First-principles data

At the PBEsol level, fcc Ir Σ3 (77-5)/(-1 -1 11) [1-10] asymmetric tilt grain boundary (remark: not checked against measurements) shows a work of separation of 4.81 J/m². According to r2SCAN+rVV10, polar orthorhombic HfO2 (space group 29) with a cation-site Si fraction of 6.25% ((111) film at +2% biaxial strain, one quasi-random Hf30Si2O64 cell) (remark: the polar phase is strongly distorted) has a volume per cation site of 33.62 Å³, a mean polar displacement of the anions from their fluorite sites of 0.180 Å and a mean in-plane stress (positive if tensile) of 4.0 GPa. According to r2SCAN+rVV10, a surface C atom (bonded to 3 H and Si; level with the surface's top heavy atom; one of 4 alike) of SiO2(101) (α-cristobalite, 4.9 Si–CH3 nm⁻²) has a bond length C-H of 1.09 Å and a bond length C-Si of 1.84 Å. At the scalar-relativistic CCSD(T) level, an isolated P⁰–Mn⁰ atom pair (lowest electronic state found, relative to the separate atoms) (remark: not checked against measurements) shows an interaction energy (2 Å apart) of -0.600 eV. At the DD-r2SCAN level, C on O's site next to F on O's site in HfZrO4 (Pc) (an ordered alloy, in its lowest form at each charge) (remark: not checked against measurements) shows a relaxation volume (charge -1, Fermi level at the valence band top) of 7.2 Å³, a relaxation volume (charge -1, Fermi level at the conduction band bottom) of 5.0 Å³, a slope of the formation energy with tensile biaxial strain in the (001) plane (charge -1, Fermi level at the valence band top) of -106 meV/% and a slope of the formation energy with tensile strain under uniaxial stress along [100] (charge -1, Fermi level at the valence band top) of 7 meV/%. According to LDA, polar orthorhombic (Pca21) ZrO2 with Ni on 3.12% of the cation sites and compensating vacancies on 1.56% of the O sites (stress-free, one quasi-random Zr31NiO63 cell, uniform polarization reversal with oxygen crossing the cation planes, through Pbcm) (remark: not checked against measurements) has a switching barrier of 131.3 meV per formula unit, an energy of the reversed state relative to the start, with the dopants left in place of 0.0 meV per formula unit and a spontaneous polarization (half the charge switched along c) of 66.0 μC/cm². According to r2SCAN on r2SCAN+rVV10 geometries, a free-standing HfO2 slab (parent phase: tetragonal P42/nmc, orientation: (112), cation layers: 8) (indexed on a 3.6 × 3.6 × 5.2 Å cell, 1×2 cell, bare) (remark: not checked against measurements; it may have no barrier to the lower form; only metastable) has a surface energy (mean of both faces) of 1.80 J/m2, an energy relative to the bulk monoclinic (P21/c) phase of 659.1 meV per cation and a magnitude of the difference between its faces' vacuum levels of 0.00 eV. At the LAK on r2SCAN geometries level, an O atom (neighbours Ga at 2.05 Å (which has 5 O), In at 2.14 Å (5 O), In at 2.16 Å (6 O), In at 2.25 Å (4 O); 5.12 Å from the defect) at an O vacancy holding one H (charge 0; as H on metal; the missing O was bonded to 1 In and 2 Ga; nearest metals In at 2.0 Å, Zn at 2.2 Å, In at 3.1 Å, Ga at 3.2 Å and Ga at 3.2 Å) in amorphous mixed oxide of indium, gallium and zinc in the atomic proportions 2:3:1 (remark: not checked against measurements; a learned potential made the glass; this form is never the stable one in HSE06) shows an isotropic ¹⁷O hyperfine coupling of -68.7 MHz, a principal ¹⁷O hyperfine value (smallest in size) of -57.0 MHz, a principal ¹⁷O hyperfine value (middle in size) of -57.2 MHz and a principal ¹⁷O hyperfine value (largest in size) of -91.9 MHz. According to ωB97M-V//ωB97X-D3(BJ), gaseous Hf(NH2)4 (name: tetraamidohafnium) has a change in the cation's energy on relaxing from the neutral's geometry of -0.78 eV. According to CCSD(T)//ωB97X-D3(BJ), the gas-phase dissociation Mo(OMe)3 → Mo(OMe)2 + OCH3 (remark: not checked against measurements; a ground state's spin is unsure) has a bond dissociation energy at 0 K of 3.97 eV. According to ωB97X-D3(BJ), the pre-reaction complex of the gas-phase ligand exchange AlH(CH3)2 + Zn(C2H5)2 → Al(C2H5)(CH3)2 + ZnH(C2H5) (singlet) has a Al-H distance (bond that the reaction breaks) of 1.59 Å, a Al-H Mayer bond order (bond that the reaction breaks) of 0.96, a Zn-C distance (bond that the reaction breaks) of 2.05 Å, a Zn-C Mayer bond order (bond that the reaction breaks) of 0.70, a Al-C distance (bond that the reaction forms) of 2.28 Å and a Al-C Mayer bond order (bond that the reaction forms) of 0.35. At the ωB97M-V//ωB97X-D3(BJ) level, the gas-phase dissociative electron attachment e⁻ + SnCpMe3 → SnCpMe2⁻ (rearranged) + CH3 (remark: not checked against measurements) shows a thermochemical threshold energy at 0 K of 0.82 eV. According to scalar-relativistic CCSD(T), an isolated H⁰–Y⁰ atom pair (lowest electronic state found, relative to the separate atoms) (remark: not checked against measurements) has an interaction energy (0.05 Å apart) of 7493.1 eV, an interaction energy (0.07 Å apart) of 4695.5 eV, an interaction energy (0.1 Å apart) of 2756.8 eV, an interaction energy (0.125 Å apart) of 1919.8 eV, an interaction energy (0.15 Å apart) of 1395.8 eV and an interaction energy (0.2 Å apart) of 808.0 eV. According to ωB97M-V//ωB97X-D3(BJ), gaseous PH(OH) (name: hydrido(hydroxo)phosphorus) (remark: not checked against measurements) has a vertical ionization energy of 8.36 eV, an adiabatic ionization energy of 8.20 eV, a vertical electron affinity of 0.39 eV, an adiabatic electron affinity of 0.73 eV and an anion vertical detachment energy of 1.03 eV. At the HSE06 on r2SCAN geometries level, an In atom (bonded to 5 O at 2.04 to 2.24 Å) in amorphous InGaO_x (In/Ga = 1/2) (defect-free, quenched sample 1) (remark: such values missed their lab check, which had only other elements; a learned potential made the glass) shows a quadrupole coupling C_Q of ¹¹⁵In of 398 MHz. At the r2SCAN + Boltzmann transport with a constant mean free path level, Y5Ir2 (C2/c) (r2SCAN structure, axes b < c < a) (remark: not checked against measurements) shows a transverse orbital magnetoresistance Δρ/ρ (averaged over three axes, with field times mean free path at 100 T nm) of 5.3 %, a transverse orbital magnetoresistance Δρ/ρ (averaged over three axes, with field times mean free path at 1000 T nm) of 110 %, a longitudinal orbital magnetoresistance Δρ/ρ (averaged over three axes, with field times mean free path at 100 T nm) of 2.6 % and a longitudinal orbital magnetoresistance Δρ/ρ (averaged over three axes, with field times mean free path at 1000 T nm) of 40 %.